Simulation summary

When gaseous SiOBr2⁻ (doublet, anion of: dibromooxosilicon) is calculated with ωB97X-D3(BJ), the Si-O distance is 1.540 Å, the Si-Br distance (center to ligand) is 2.337 Å, the Br-Si-Br angle is 101 degrees and the Br-Si-O angle is 115 degrees.